Calculated properties

crystal & space group & theory & remark & enthalpy of mixing ΔH$_{mix}$ from the P63/m end members Si$_3$N$_4$ and Ge$_3$N$_4$ [meV per atom] \\
\hline
ordered Si$_{1.5}$Ge$_{1.5}$N$_4$ & Pm & DFT (PBE) & doubtful: it includes the strain energy of another functional's geometry & 15.18 \\